DFT results

Sm-substituted polar orthorhombic ZrO2 with Sm on 6.25% of cation sites and 1.56% of the O sites vacant to compensate it, stress-free, one Zr30Sm2O63 SQS, monodomain, 1 = long axis, 3 = polarization direction with fluorite as the nonpolar reference
functional: HSE06 hybrid DFT
remark: not checked against measurements
stress-form piezoelectric constant (e33): -1.36 C/m2
stress-form piezoelectric constant (e31): -1.76 C/m2
stress-form piezoelectric constant (e32): -1.74 C/m2
stress-form piezoelectric constant (e15): -0.30 C/m2
stress-form piezoelectric constant (e24): 0.61 C/m2

polar orthorhombic (Pca21) HfO2 with Ti on 12.5% of the cation sites, stress-free, one quasi-random Hf28Ti4O64 cell, single domain, axis 1 the long one and 3 along the polarization as counted from fluorite
functional: GGA-PBEsol
remark: not checked against measurements; functionals disagree widely
stress-form piezoelectric constant (e33): -1.74 C/m2

Sr-substituted polar orthorhombic HfO2 with Sr on 3.12% of cation sites and 1.56% of the O sites vacant to compensate it, Hf31SrO63 SQS (one configuration), (001) film, in-plane strain -3% biaxial, single domain, long axis labelled 1, polarization axis labelled 3 with its sense taken from the fluorite parent
functional: r²SCAN+rVV10
remark: not checked against measurements; functionals disagree widely
stress-form piezoelectric constant (e33): -0.62 C/m2

wurtzite ZnO with 8.33% of the anions replaced by Se, unstrained single-domain Zn48O44Se4 supercell
functional: r²SCAN+rVV10
remark: not checked against measurements
stress-form piezoelectric constant (e33): 1.26 C/m2
stress-form piezoelectric constant (e31): -0.59 C/m2
stress-form piezoelectric constant (e15): -0.49 C/m2
clamped-film piezoelectric coefficient e31,f: -1.21 C/m2

Mg-substituted polar orthorhombic HfO2 with Mg on 3.12% of cation sites and 1.56% of the O sites vacant to compensate it, Hf31MgO63 SQS (one configuration), (001) film, in-plane strain +1% biaxial, single domain, long axis labelled 1, polarization axis labelled 3 with its sense taken from the fluorite parent
functional: GGA-PBEsol
remark: not checked against measurements
stress-form piezoelectric constant (e33): -1.52 C/m2
stress-form piezoelectric constant (e31): -1.96 C/m2
stress-form piezoelectric constant (e32): -1.48 C/m2
stress-form piezoelectric constant (e15): -0.37 C/m2
stress-form piezoelectric constant (e24): 0.56 C/m2

B-doped wurtzite GaN with B on 6.25% of cation sites, cell and ions relaxed to zero stress, one Ga45B3N48 SQS cell, single ferroelectric domain
functional: DFT-LDA
remark: not checked against measurements
stress-form piezoelectric constant (e33): 0.74 C/m2
stress-form piezoelectric constant (e31): -0.44 C/m2
stress-form piezoelectric constant (e15): -0.29 C/m2
clamped-film piezoelectric coefficient e31,f: -0.62 C/m2

wurtzite GaN with 2.08% of the anions replaced by As, unstrained single-domain Ga48N47As supercell
functional: r2SCAN meta-GGA
remark: not checked against measurements
stress-form piezoelectric constant (e33): 0.69 C/m2
stress-form piezoelectric constant (e31): -0.38 C/m2
stress-form piezoelectric constant (e15): -0.26 C/m2
clamped-film piezoelectric coefficient e31,f: -0.54 C/m2

cation-deficient wurtzite Al0.75Sc0.25N with 2.08% of cation sites vacant to compensate O on 6.25% of anion sites, cell and ions relaxed to zero stress, one Al35Sc12N45O3 SQS cell, single ferroelectric domain
functional: DFT-LDA
remark: not checked against measurements
stress-form piezoelectric constant (e33): 2.25 C/m2
stress-form piezoelectric constant (e31): -0.72 C/m2
stress-form piezoelectric constant (e15): -0.29 C/m2
clamped-film piezoelectric coefficient e31,f: -1.93 C/m2

polar Pca2₁ ZrO2 with cation-site fractions of 9.38% Y and 9.38% V, stress-free, one Zr26Y3V3O64 SQS, monodomain, 1 = long axis, 3 = polarization direction with fluorite as the nonpolar reference
functional: r²SCAN+rVV10
remark: not checked against measurements; the polar phase is strongly distorted; functionals disagree widely
stress-form piezoelectric constant (e33): -1.97 C/m2

polar orthorhombic (Pca21) ZrO2 with Sr on 6.25% of the cation sites and compensating vacancies on 3.12% of the O sites, (111) film at 0% biaxial strain, one quasi-random Zr30Sr2O62 cell, single domain, axis 1 the long one and 3 along the polarization as counted from fluorite
functional: GGA-PBEsol
remark: not checked against measurements
stress-form piezoelectric constant (e33): -1.44 C/m2
stress-form piezoelectric constant (e31): -1.09 C/m2
stress-form piezoelectric constant (e32): -1.94 C/m2
stress-form piezoelectric constant (e15): -0.28 C/m2
stress-form piezoelectric constant (e24): 0.61 C/m2

wurtzite GaN co-doped with Be (8.33% of cation sites) and Sn (8.33% of cation sites), cell and ions relaxed to zero stress, one Ga40Be4Sn4N48 SQS cell, single ferroelectric domain
functional: GGA-PBEsol
remark: not checked against measurements
stress-form piezoelectric constant (e33): 0.78 C/m2
stress-form piezoelectric constant (e31): -0.44 C/m2
stress-form piezoelectric constant (e15): -0.29 C/m2
clamped-film piezoelectric coefficient e31,f: -0.64 C/m2

ZrO2 in the polar orthorhombic Pca2_1 structure with Gd replacing 6.25% and Ge replacing 3.12% of the cations, charge-balanced by vacancies on 1.56% of the O sites, stress-free, one Zr29Gd2GeO63 SQS, monodomain, 1 = long axis, 3 = polarization direction with fluorite as the nonpolar reference
functional: GGA-PBEsol
remark: not checked against measurements; functionals disagree widely
stress-form piezoelectric constant (e33): -1.16 C/m2

wurtzite AlN co-doped with Mg (16.7% of cation sites) and Si (16.7% of cation sites), cell and ions relaxed to zero stress, one Al32Mg8Si8N48 SQS cell, single ferroelectric domain
functional: GGA-PBEsol
remark: not checked against measurements
stress-form piezoelectric constant (e33): 1.51 C/m2
stress-form piezoelectric constant (e31): -0.61 C/m2
stress-form piezoelectric constant (e15): -0.34 C/m2
clamped-film piezoelectric coefficient e31,f: -1.10 C/m2

polar Pca2₁ HfO2 with cation-site fractions of 12.5% Lu and 12.5% Ta, stress-free, one Hf24Lu4Ta4O64 SQS, monodomain, 1 = long axis, 3 = polarization direction with fluorite as the nonpolar reference
functional: r²SCAN+rVV10
remark: not checked against measurements
stress-form piezoelectric constant (e33): -1.42 C/m2
stress-form piezoelectric constant (e31): -1.75 C/m2
stress-form piezoelectric constant (e32): -1.46 C/m2
stress-form piezoelectric constant (e15): -0.26 C/m2
stress-form piezoelectric constant (e24): 0.68 C/m2

polar orthorhombic (Pca21) HfO2 with Y on 3.12% of the cation sites and Ta on 3.12% of the cation sites, stress-free, one quasi-random Hf30YTaO64 cell, single domain, axis 1 the long one and 3 along the polarization as counted from fluorite
functional: r²SCAN+rVV10
remark: not checked against measurements
stress-form piezoelectric constant (e33): -1.42 C/m2
stress-form piezoelectric constant (e31): -1.64 C/m2
stress-form piezoelectric constant (e32): -1.46 C/m2
stress-form piezoelectric constant (e15): -0.24 C/m2
stress-form piezoelectric constant (e24): 0.65 C/m2

wurtzite AlN with Zn on 16.7% of the cation sites and Ti on 16.7% of the cation sites, (0001) film at -2% biaxial strain, one quasi-random Al32Zn8Ti8N48 cell, single domain
functional: DFT-LDA
remark: not checked against measurements
stress-form piezoelectric constant (e33): 1.25 C/m2
stress-form piezoelectric constant (e31): -0.72 C/m2
stress-form piezoelectric constant (e15): -0.41 C/m2
clamped-film piezoelectric coefficient e31,f: -1.20 C/m2

polar Pca2₁ HfO2 with cation-site fractions of 6.25% Al and 6.25% Ta, stress-free, one Hf28Al2Ta2O64 SQS, monodomain, 1 = long axis, 3 = polarization direction with fluorite as the nonpolar reference
functional: r2SCAN meta-GGA
remark: not checked against measurements
stress-form piezoelectric constant (e33): -1.58 C/m2
stress-form piezoelectric constant (e31): -2.89 C/m2
stress-form piezoelectric constant (e32): -1.73 C/m2
stress-form piezoelectric constant (e15): -0.54 C/m2
stress-form piezoelectric constant (e24): 0.67 C/m2

polar orthorhombic (Pca21) Hf0.5Zr0.5O2 with Sc on 12.5% of the cation sites and Ta on 12.5% of the cation sites, stress-free, one quasi-random Hf12Zr12Sc4Ta4O64 cell, single domain, axis 1 the long one and 3 along the polarization as counted from fluorite
functional: r²SCAN+rVV10
remark: not checked against measurements
stress-form piezoelectric constant (e33): -1.52 C/m2
stress-form piezoelectric constant (e31): -1.95 C/m2
stress-form piezoelectric constant (e32): -1.71 C/m2
stress-form piezoelectric constant (e15): -0.33 C/m2
stress-form piezoelectric constant (e24): 0.66 C/m2

wurtzite AlN with Zn on 16.7% of the cation sites and Hf on 16.7% of the cation sites, (0001) film at -2% biaxial strain, one quasi-random Al32Zn8Hf8N48 cell, single domain
functional: r2SCAN meta-GGA
remark: not checked against measurements
stress-form piezoelectric constant (e33): 1.54 C/m2
stress-form piezoelectric constant (e31): -0.72 C/m2
stress-form piezoelectric constant (e15): -0.43 C/m2
clamped-film piezoelectric coefficient e31,f: -1.34 C/m2

wurtzite GaN co-doped with Zn (4.17% of cation sites) and Si (4.17% of cation sites), cell and ions relaxed to zero stress, one Ga44Zn2Si2N48 SQS cell, single ferroelectric domain
functional: DFT-LDA
remark: not checked against measurements
stress-form piezoelectric constant (e33): 0.81 C/m2
stress-form piezoelectric constant (e31): -0.47 C/m2
stress-form piezoelectric constant (e15): -0.32 C/m2
clamped-film piezoelectric coefficient e31,f: -0.67 C/m2

wurtzite Zn0.67Mg0.33O with Ti on 2.08% of the cation sites and compensating vacancies on 2.08% of the cation sites, stress-free, one quasi-random Zn30Mg16TiO48 cell, single domain
functional: r²SCAN+rVV10
remark: not checked against measurements
stress-form piezoelectric constant (e33): 1.49 C/m2
stress-form piezoelectric constant (e31): -0.60 C/m2
stress-form piezoelectric constant (e15): -0.44 C/m2
clamped-film piezoelectric coefficient e31,f: -1.50 C/m2

wurtzite AlN co-doped with Zn (12.5% of cation sites) and Ge (12.5% of cation sites), cell and ions relaxed to zero stress, one Al36Zn6Ge6N48 SQS cell, single ferroelectric domain
functional: DFT-LDA
remark: not checked against measurements
stress-form piezoelectric constant (e33): 1.34 C/m2
stress-form piezoelectric constant (e31): -0.60 C/m2
stress-form piezoelectric constant (e15): -0.38 C/m2
clamped-film piezoelectric coefficient e31,f: -0.99 C/m2

wurtzite AlN co-doped with Ga (4.17% of cation sites) and Y (4.17% of cation sites), cell and ions relaxed to zero stress, one Al44Ga2Y2N48 SQS cell, single ferroelectric domain
functional: r²SCAN+rVV10
remark: not checked against measurements
stress-form piezoelectric constant (e33): 1.55 C/m2
stress-form piezoelectric constant (e31): -0.61 C/m2
stress-form piezoelectric constant (e15): -0.35 C/m2
clamped-film piezoelectric coefficient e31,f: -1.10 C/m2

HfO2 (polar orthorhombic, Pca2_1) with Si on 6.25% of cation sites, dopants filling adjacent cation planes in turn, the planes perpendicular to the orthorhombic c axis of the polar phase, cell and ions relaxed to zero stress, Hf30Si2O64 cell, single-domain state, 1 along the long axis, 3 along P measured from the fluorite phase
functional: r2SCAN meta-GGA
remark: not checked against measurements
stress-form piezoelectric constant (e33): -1.39 C/m2
stress-form piezoelectric constant (e31): -2.44 C/m2
stress-form piezoelectric constant (e32): -1.35 C/m2
stress-form piezoelectric constant (e15): -0.42 C/m2
stress-form piezoelectric constant (e24): 0.50 C/m2